Simulation summary

Formula & Space group & Theory & Birefringence & Refractive index \\
\hline
ordered In0.25Al0.75Te & P63mc & HSEsol, of the electrons alone, at long wavelengths & 0.351 & 2.690 \\
chalcopyrite BeSnAs2 & - & HSEsol, of the electrons alone, at long wavelengths & 0.097 & 3.300 \\
AgCd2AlO4 & I-42m & B3LYP, of the electrons alone, at long wavelengths & 0.035 & 1.980 \\
CaTa2O6 & Pnma & r²SCANh, of the electrons alone, at long wavelengths & 0.161 & 2.081 \\